| Compound | Space group | Case | Method | Remark | Result |
|---|---|---|---|---|---|
| AuAl | P2₁/m, no. 11 | atomic site-swapping disorder, degree of long-range order η = 0.00, 1 for perfect order, 0 for a random alloy | r2SCAN on PBEsol geometries | the perfect host distorts too; the lattice partly rebuilt itself on relaxing; a cell changed shape, which a film might not allow; not fully relaxed | g(E_F), electronic density of states per atom at the Fermi level 0.27 states/(eV atom); E − E_perfect per atom 0.148 eV/atom |
| diamond cubic Si | - | Oᵢ-Vac_Si pair, charge +1, spin 1/2, about C2v symmetry, nucleus: Si with 3 Si at 2.32 to 2.33 Å, with the most spin, mean of 2 alike | HSE | the isotropic part lacks core polarization | weakest principal silicon-29 hyperfine coupling -34.4 MHz; middle principal silicon-29 HFC value by magnitude -34.4 MHz; ²⁹Si HF tensor principal value A_ii (largest in magnitude) -140 MHz |
| near-interface oxygen vacancy in a-La₂O₃/a-SiO₂ | - | 0.5 Å into the amorphous La2O3 from interface 1, total charge +2, reaction: H in the O vacancy + H on a nearby anion → the vacancy + H2 | HISS | one path at one site in one model; the end is hardly a minimum; not checked against measurements | energy of the final state relative to the initial state 3.79 eV |
| gaseous GaEt2 | - | - | PBE0-D3(BJ) | - | r(Ga-C) between the central atom and the ligand 2.000 Å; IAO net atomic charge on the central gallium atom 0.54 e; q(Ga) of the central atom from Bader analysis 0.78 e |
| SiF adsorbate on PtSi(011) with Si termination, indexed with axes b < a < c | - | - | rev-vdW-DF2 | - | shortest adsorbate-surface Si-Si bond length 2.40 Å; shortest Si–Pt bond length between adsorbate and surface 2.41 Å; F–Si bond length in the adsorbate 1.61 Å |
| isolated Cu adatom on Cu(111) with 0.25 ML of Ir substituted into the surface layer | - | - | r2SCAN+rVV10 | not checked against measurements; the added element's arrangement is assumed | hopping diffusion barrier E_hop along the lowest-barrier direction 0.291 eV |
| cyclo[CCCH₂CH₂CH(O)CHCH₂CH₂]* on Ir(211) | - | - | rev-vdW-DF2 | - | shortest O–Ir bond length between adsorbate and surface 1.93 Å; shortest C–Ir bond length between adsorbate and surface 2.01 Å; O–C bond length in the adsorbate 1.43 Å; longest carbon-carbon bond length in the adsorbate 1.55 Å |
| amorphous Al₂O₃ with 7.2 OH per 100 Å² of surface | - | reaction O-H* + Ru(EtCp)2 → O-Ru(EtCp)* + EtCpH (Ru(EtCp)2 = bis(ethylcyclopentadienyl)ruthenium) at a full inhibitor layer of acetylacetone (enol) (bound by Hacac + OH* → C5H7O2* + H2O; 3.6 per nm²), less one molecule per cell,, 1.11 nm² slab cell, gas phase at 10 Pa | transition-state theory on optB88-vdW//r2SCAN+rVV10 | not checked against measurements; one patch of a glass that a learned potential made; the separated products may be too high; the slab has a lower form; with estimated vibrations | Arrhenius activation energy for desorption of the gaseous product at 250 °C 0.86 eV; log10 of the desorption rate constant of the gaseous product in s⁻¹ at 250 °C 11.9 |
| amorphous In-Ga-Zn-O (In:Ga:Zn = 1:2:1) | - | Ga atom (bonded to 5 O; 3.77 Å from the defect) at an O vacancy (charge 0; the missing O was bonded to 1 In, 2 Ga and 1 Zn; nearest metals Ga at 1.6 Å, In at 1.7 Å, Ga at 2.5 Å, Zn at 2.6 Å and In at 3.8 Å) | r²SCAN | such values missed their lab check; a learned potential made the glass | quadrupole interaction constant C_Q of the ⁷¹Ga nucleus -13.7 MHz; quadrupolar asymmetry parameter η_Q 0.58 |
| hydroxylated m-ZrO₂(1̄11) slab carrying 4.5 bridging OH per nm² | - | tetrakis(dimethylamido)hafnium adsorbed on a full inhibitor layer of aniline (bound by aniline + OH* → C6H6N* + H2O; 2.3 per nm²), 1.33 nm² supercell | r2SCAN+rVV10 | it binds more strongly between the inhibitors | minimum interatomic distance between H of the adsorbed molecule and Zr of the substrate surface 2.49 Å; precursor Hf height above the top non-hydrogen atom of the undisturbed layer 1.7 Å; total Bader charge of the adsorbed molecule 0.02 e |
| CH₃C(ads) on Ru(0001) | - | surface cell area 1.02 nm² | RPBE//rev-vdW-DF2 | a forced packing, past saturation | mean formation energy per adsorbate at 12.8 per nm², against CH₄(g) and H₂(g) 3.00 eV |
| gas-phase dissociation GeH(vinyl) → GeH + C2H3 | - | - | B2GP-PLYP-D3(BJ)//ωB97X-D3(BJ) | not checked against measurements | BDE at 0 K 3.20 eV |
| indium gallium oxide (amorphous, 2 In per 1 Ga) | - | In atom (with a share of the trapped electrons; neighbours O at 2.08, 2.13, 2.19, 2.29 and 2.42 Å; nearest metal In at 3.03 Å; 2.13 Å from the defect) at an O vacancy (charge 0; the missing O was bonded to 4 In; nearest metals In at 1.9 Å, In at 2.1 Å, In at 2.2 Å, In at 2.6 Å and In at 3.6 Å) | r2SCAN ΔSCF | not checked against measurements; a learned potential made the glass; it may ionize in a larger cell | XPS chemical shift ΔE_b of the In 3d level relative to its mean in the defect-free film -0.43 eV |
| the gas-phase dissociative ionization e⁻ + PO2H → PO2⁺ + H + 2 e⁻ | - | - | B2GP-PLYP-D3(BJ)//ωB97X-D3(BJ) | not checked against measurements | reaction threshold energy from thermochemistry at 0 K 14.07 eV |
| amorphous InGaZnO4 | - | O atom (bonded to 2 In and 1 Ga at 1.85 to 2.25 Å), defect-free, quenched sample 5 | r2SCAN with semicore states | such values missed their lab check; a learned potential made the glass | nuclear quadrupole coupling constant C_Q of ¹⁷O -4.08 MHz |
| near-interface oxygen vacancy in a-HfO₂/a-SiO₂ | - | 0.3 Å into the amorphous HfO2 from interface 1, total charge 0, reaction: the O vacancy + H2 → 2 H on its cations | HSE | one path at one site in one model; the H2 is bound to the site; not checked against measurements | apparent reaction barrier measured from the isolated neutral site and gaseous H₂ 0.87 eV; E_FS − E(site⁰) − E(H₂, gas) -0.53 eV |
| polar orthorhombic (Pca21) HfO2 with Dy on 6.25% of the cation sites and compensating vacancies on 1.56% of the O sites | - | stress-free, one quasi-random Hf30Dy2O63 cell, uniform polarization reversal with oxygen crossing the cation planes, through Pbcm | r²SCAN | the same calculation in r2SCAN+rVV10 missed its lab check; real films switch at far lower fields | intrinsic coercive field for forward switching, from the steepest slope of the energy path 19.3 MV/cm; ideal coercive field from the steepest point of the switching energy profile, backward 19.0 MV/cm |
| the reaction SiH2I2* → SiHI2* + H* on Si-terminated TiSi(210) (axes b < c < a) | - | - | rev-vdW-DF2 | this method missed its lab check; it probably has a faster way to split | activation energy from the adsorbed reactant 0.27 eV; saddle-point energy with respect to the gaseous reactant -1.81 eV |
| TiO₂:B (rutile, 2 B_Ti + 1 V_O in 12 f.u.) | - | lowest in energy of the configurations sampled, zero-stress P1 structure, undistorted rutile axes a ≤ b, monodomain at 0 K with strain held fixed | GGA-PBEsol | the same calculation in r2SCAN+rVV10 missed its lab check; the rutile cell is partly reconstructed; the rutile cell can't hold a distortion that may lower it; the cell is polar, so this may be a frozen ferroelectric's response; undoped rutile TiO2 comes out much too soft | differential permittivity along c averaged over fields from −1 to +1 MV/cm 92.3; field-induced polarization at 1 MV/cm along c (stiffer field polarity) 8.04 μC/cm2; stored energy density at 1 MV/cm along c (stiffer field polarity) 3.97 J/cm³; change in c-axis polarization on applying 1 MV/cm along c with the softer polarity 8.13 μC/cm2; stored energy density at 1 MV/cm along c (softer field polarity) 4.03 J/cm³ |
| neutral F atom interacting with a neutral Al atom in vacuum | - | for the lowest-energy unrestricted determinant found | scalar-relativistic r2SCAN | - | expectation value of the total spin-squared operator S² at r = 0.8 Å 0.00; expectation value of the total spin-squared operator S² at r = 0.9 Å 0.00; expectation value of the total spin-squared operator S² at r = 1 Å 0.00; expectation value of the total spin-squared operator S² at r = 1.1 Å 0.00; expectation value of the total spin-squared operator S² at r = 1.2 Å 0.00; expectation value of the total spin-squared operator S² at r = 1.3 Å 0.00 |
| Si-C cleavage by F⁻(aq) in Si(OH)₃-CH(SiH₃)₂ (cluster model for SiC or SiCO) | - | associative pathway, 3 additional explicit waters, etchant concentration 1 mol/L | LC-ωPBE-D3(BJ)/SMD//B3LYP-D4 | this method missed its lab check | Gibbs free energy barrier at 25 °C (largest rise from the reactants or any preceding minimum) 126.4 kJ mol⁻¹; lg(k/s⁻¹) per bond from Eyring theory at 25 °C and c(etchant) = 1 mol/L -9.3 |
| TiN(111)/Hf₀.₅Zr₀.₅O₂/TiN(111) heterostructure with an orthorhombic Hf₀.₅Zr₀.₅O₂ layer | - | mean line of the regular O atoms 3 to 5.5 Å from the metal in the orthorhombic Hf0.5Zr0.5O2 in a stack | LAK ΔSCF on r2SCAN geometries | one small model of the interface; the oxide's binding energies are probably too high | Fermi-level-referenced O 1s binding energy (calibrated with one measured line) 531.51 eV |
| HF-induced Si–Si bond scission in the silicon model cluster SiH(SiH₃)(OH)–SiH₃ in the aqueous phase | - | associative pathway, 3 additional explicit waters, etchant concentration 1 mol/L | ωB97M-V/C-PCM//B3LYP-D4 | this method missed its lab check | Gibbs free energy of the reactant complex relative to the separated reactants at 25 °C 23.7 kJ mol⁻¹; free energy of the adduct intermediate relative to the isolated reactants at 25 °C 69.2 kJ mol⁻¹; Gibbs energy at 25 °C of the second activated complex (Si–Si bond scission and 2 hydrogen transfers) taking the separated reactants as zero 96.1 kJ mol⁻¹; Gibbs energy ΔG of the post-reactive complex relative to the reactants at infinite separation (25 °C) -96.9 kJ mol⁻¹ |
| OSG network (SiCOH) of composition Si₃₀C₁₀O₅₅H₃₀ with a third as many CH3 groups as silicon atoms | - | one NH3 molecule, guest stationary in the most stable position of one cell, its centre 2.8 Å from the nearest atom of the empty glass, nearest guest–host pair H–O at 2.44 Å | r2SCAN+rVV10 | the glass is a bond-switching model | molecular Bader charge 0.02 e; longest intramolecular bond length 1.021 Å; greatest distance moved by any atom of the glass 0.37 Å; strain energy E_strain of the host glass 0.02 eV |
| HCOOH* + O* -> HCOO* + OH* on Mo (111) | - | - | rev-vdW-DF2 | not checked against measurements | Δ_rE for separately adsorbed species -0.44 eV |
| Co | P63/mmc | B migration by the interstitial mechanism, ferromagnetic, in the slowest direction, along [001] | RPBE + harmonic transition-state theory | this method missed its lab check on diffusivities | log10 diffusivity (m²/s, T = 100 °C) -22.8; log10 diffusivity (m²/s, T = 400 °C) -15.4; log10 diffusivity (m²/s, T = 800 °C) -11.9; diffusion activation energy Q (from the slope of the Arrhenius plot at 400 °C) 1.23 eV; base-10 logarithm of the Arrhenius prefactor for diffusion in m²/s at 400 °C -6.2 |
| a Si dangling bond (backed by two Si and one Ge) near the interface of SiO2 on Si0.5Ge0.5(001) strained to Si | - | 0.8 Å into the Si0.5Ge0.5 from interface 2 | TASK | one site in one model; one charge is only metastable; the same calculation in HSE06 failed its lab check on Si and SiC | E(+1/0) − E_V, with E_V of Si₀.₅Ge₀.₅ -0.66 eV |
| SiH₂Br₂–TiSi₂(131) adsorption system (Strukturbericht C54 substrate, Si/Ti termination, Miller indices in the a < b < c setting) | - | - | rev-vdW-DF2 | this method missed its lab check; an adsorbate has partly split; some starts fell apart, so it may be short-lived | E_ad (negative = bound) -2.00 eV; formation energy referenced to gas-phase HBr, SiH₄ and H₂ -3.52 eV |
| H₃O⁺-mediated Si–O bond hydrolysis in Si(OH)₂F–OSiH₃ (SiO₂ cluster model) in aqueous solution | - | 1 further explicit water, etchant at 1 mol/L, associative path | r2SCAN-D4/SMD//B3LYP-D4 | this method missed its lab check; in ωB97M-V/SMD it lies below a neighboring minimum, so is no barrier from that side; with so few waters the separated reactants lie too high, so the etchant seems too reactive | ΔG_TS1 referenced to the separate reactants (Si–O bond making and H transfer, T = 25 °C) 73.5 kJ mol⁻¹ |
| bare W(110) | - | reaction [C4H3N]H* + MoCl5 → [C4H3N]MoCl4* + HCl at a full inhibitor layer of pyrrole (bound by pyrrole → C4H4N* + ½ H2; 4.7 per nm²), 1.48 nm² cell | optB88-vdW//r2SCAN+rVV10 | not checked against measurements; the separated products may be too high | reaction energy including product desorption, relative to the separated reactants -0.62 eV |
| an isolated pair of neutral Ag and Cs atoms | - | lowest electronic state found, classical scattering by the repulsive part of the potential, by centre-of-mass energy | scalar-relativistic CCSD(T) | not checked against measurements | σ_MT(E = 100 eV) 5.50 Å²; σ_MT(E = 300 eV) 3.60 Å²; σ_MT(E = 1000 eV) 2.07 Å²; σ_MT(E = 3000 eV) 1.11 Å² |
| polar orthorhombic (Pca21) HfO2 with Ce on 6.25% of the cation sites | - | (001) film at 0% biaxial strain, one quasi-random Hf30Ce2O64 cell | GGA-PBEsol | not checked against measurements | theoretical band gap E_g (counting any defect levels) 2.1 eV |